Computed values

We ran DFT-r2SCAN on B20 NiSi (No. 198) (remark: doubtful: the average over energy may be far from the value at the Fermi level itself, and can even change the other way) and found that its density of states within about 0.4 eV of the Fermi energy is 0.347 states/eV per atom.

When the (11-20) surface of In2NAs (P3m1) (7.7 Å film) is calculated with DFT-r2SCAN, the IP is 5.11 eV.

We ran PET-MAD-S 1.6 (machine-learned potential) on NbSi₁₂Ta₂Ti₂V (No. 5) and found that its ΔE_f is -0.49 eV per atom.

When an Al-on-Hg substitution (AlHg) in AsHgK (No. 194) (1 out of 8) is calculated with r²SCAN+D3(BJ), the calculated energy gap between occupied and unoccupied states is 0.000 eV.

Measurements on GaSb (F-43m) find an ionisation energy of 4.91 eV. We ran DFT-HSE06 on the wurtzite GaSb(101̄0) surface (d_slab = 11.2 Å) and found that its IP is 4.85 eV.

When GeO₆SnZn₂ (No. 146) is calculated with DFT-PBE, the m_e* is 0.19 m_0.

We ran DFT-HSE06 on the PtRb₂S₂(100) surface (No. 71) (d_slab = 5.5 Å) and found that its work function is 3.69 eV.

We ran rev-vdW-DF2 on a two-dimensional structure of AuI₄Tl (No. 14) (2-layer stack) and found that its IP is 5.99 eV.